When an antiparallel bilayer of GaSe-type InTe in AbbA CbbC stacking (sites lettered from the bottom, anions in capitals) is calculated with DFT-LDA (remark: not checked against measurements), the energy vs. the AbbA BaaB stacking is -12.61 meV per unit cell, the interlayer separation measured between the facing planes of atoms is 2.980 angstrom, the rigid-layer shear (C) mode frequency is 16.0 cm⁻¹ and the LB mode frequency (rigid-layer approximation) is 20.7 cm⁻¹.

When an antiparallel bilayer of GaSe-type AlSe in AbbA AccA stacking (site letters run upward through the stack, cations lowercase and anions uppercase) is calculated with r2SCAN+rVV10 (remark: not checked against measurements), the energy vs. the AbbA BaaB stacking is 59.60 meV per unit cell and the interlayer separation measured between the facing planes of atoms is 3.977 angstrom.

When a bilayer of GaSe-type Ga2SSe (S-Ga-Ga-Se from the bottom) in AbbA CbbC stacking (site letters run upward through the stack, cations lowercase and anions uppercase) is calculated with DFT-LDA (remark: not checked against measurements), the energy vs. the AbbA BaaB stacking is 1.92 meV per unit cell, the interlayer separation measured between the facing planes of atoms is 3.038 angstrom, the potential step (top vacuum minus bottom vacuum) is 408.6 mV, the rigid-layer shear (C) mode frequency is 15.4 cm⁻¹ and the LB mode frequency (rigid-layer approximation) is 25.2 cm⁻¹.

We ran r2SCAN+rVV10 on a bilayer of GaSe-type Ga2SSe (S-Ga-Ga-Se from the bottom) on GaS with its upper layer shifted 1/6 of the cell's long diagonal from AbbA AccA stacking (sites lettered from the bottom, anions in capitals, strained to a common lattice, AbbA BaaB is at 1/3) (remark: not checked against measurements) and found that its energy vs. the AbbA BaaB stacking is 41.55 meV per unit cell, its interlayer separation measured between the facing planes of atoms is 3.546 angstrom and its potential step (top vacuum minus bottom vacuum) is 214.6 mV.

We ran optB86b-vdW on a bilayer of GaSe-type In2SeTe (Te-In-In-Se from the bottom) on GaSe-type In2SeTe (Se-In-In-Te from the bottom) midway between AbbA BaaB and AbbA CbbC stacking (site letters run upward through the stack, cations lowercase and anions uppercase) (remark: not checked against measurements; sensitive to the choice of valence shells) and found that its energy vs. the AbbA BaaB stacking is 23.66 meV per unit cell and its interlayer separation measured between the facing planes of atoms is 3.435 angstrom.

When an antiparallel bilayer of GaSe-type GaTe midway between AbbA BaaB and AbbA CbbC stacking (site letters run upward through the stack, cations lowercase and anions uppercase) is calculated with HSE06-D3(BJ) on r2SCAN+rVV10 geometries (remark: not checked against measurements; sensitive to the layer spacing, which this method didn't relax), the energy vs. the AbbA BaaB stacking is 27.80 meV per unit cell.

We ran rev-vdW-DF2 on an antiparallel bilayer of GaSe-type AlS on GaS in AbbA CbbC stacking (sites labeled bottom to top, uppercase for anions and lowercase for cations, strained to the same lattice parameter) (remark: not checked against measurements) and found that its energy vs. the AbbA BaaB stacking is 0.84 meV per unit cell, its interlayer separation measured between the facing planes of atoms is 3.146 angstrom, its potential step (top vacuum minus bottom vacuum) is 43.4 mV, its rigid-layer shear (C) mode frequency is 18.2 cm⁻¹ and its LB mode frequency (rigid-layer approximation) is 34.2 cm⁻¹.